First-principles data

Task: estimate the HSE06 result for 1:2 ordered perovskite barium magnesium niobate.
Answer: computed band gap 4.3 eV

Task: estimate the LDA result for rutile GeO2 (space group P42/mnm).
Answer: shear modulus 141 GPa and Young's modulus 357 GPa
In the lab, it shows a shear modulus of 150 GPa (tetragonal, isotropic average) and a Young's modulus of 378 GPa (tetragonal).

Q: What does r2SCAN give for Ga1 Rh1 Zr4 (space group No. 97)?
A: The density is 7.47 g/cm³, the energy above competing phases is 12 meV/atom, the cohesive energy is 5.72 eV/atom and the states at Fermi level is 0.69 per eV per atom.

Task: estimate the r2SCAN result for Au2 Sn3 (space group No. 194).
Answer: formation energy -0.1 eV per atom